| Compound | Case | Theory | Remark | Result |
|---|---|---|---|---|
| interstitial H near the interface of GeO2 on Ge(001) | 2.4 Å into the amorphous GeO2 from interface 1, bonded to 1 O at charge +1, bonded to 1 O at charge -1 | HSE | one site in one model; one charge is only metastable; the H stays a proton, with its electrons on the stack's own atoms; its depth differs with its charge; this method missed its lab check | E(+1/0) − E$_V$, with E$_V$ of Ge -0.05 eV; E$_C$ − E$_t$ (+1/0, Ge) 0.71 eV; ε(+1/0) − E$_{VBM}$, a-GeO$_2$ 3.44 eV; E$_{CBM}$(a-GeO$_2$) − ε(+1/0) 1.75 eV |
| an O vacancy near the interface of Al2O3 on Ge(001) | 3.4 Å into the amorphous Al2O3 from interface 2, the lower (001) face of Ge against Al2O3, at a site bonded to 3 Al | TASK | one site in one model; one charge is only metastable; a nearby site is lower; a lower state of another sort isn't counted; includes a wider rearrangement of the stack; not converged with the cell's size; the same calculation in HSE06 missed its lab check | E(+1/0) − E$_V$, with E$_V$ of Ge 0.98 eV |